1. clean (101̄0) surface of AlN, N atom (in C6H18N3Ti; bonded to 2 C and Ti, and to Al of the surface; one of 2 alike) of the adsorbed product of the step Ti(NMe2)4 → Ti(NMe2)3* + NMe2*, at a coverage of 1.08/nm²: HSE06 ΔSCF on r²SCAN+rVV10 geometries (remark: not checked against measurements; the product may have lower forms) N 1s core-level shift (CLS) referenced to N bonded to 2 C and Ti in a free Ti(NMe2)4 molecule 0.63 eV
2. (0001)-oriented β-Si₃N₄ with surface concentrations of 6.0 × 10¹⁴ NH₂/cm² and 6.0 × 10¹⁴ NH/cm², N atom (in Cl2H3N2Si; bonded to H, N and Si) of the adsorbed product of the step N-SiCl3* + N2H4 → N-SiCl2(NHNH2)* + HCl (earlier: SiCl4 binds at N-H and loses Cl as HCl), at a coverage of 0.67/nm²: HSE06 ΔSCF on r²SCAN+rVV10 geometries (remark: not checked against measurements; the product may have lower forms) N 1s binding energy minus that of N bonded to 2 H and N in gaseous N₂H₄ -2.00 eV
3. non-crystalline SiO₂ carrying 4.1 Si-CH₃ terminations per nm² of surface, N atom (in NH; bonded to H, and to C and Si of the surface) of reacted atomic N (turned into CH3N (with CH3 from the slab, on Si)), at a coverage of 0.69/nm²: r²SCAN ΔSCF on r²SCAN+rVV10 geometries (remark: not checked against measurements; one small patch, and a learned potential made the glass; other products may be lower) N 1s BE shift from N with 3 bonded H neighbors in NH₃ vapor -1.35 eV, initial-state contribution to the N 1s core-level shift relative to N bonded to 3 H in gas-phase NH₃ 0.72 eV, screening term in ΔE_B(N 1s) relative to N bound to 3 H in NH₃(g) -2.07 eV